DFT results

Compound, Method, Energy difference ΔE with respect to the starting configuration [eV]
"Si: silicon with 3 As added and 2 Si removed, in charge state +2, structure dbb80f", PBEsol, -0.79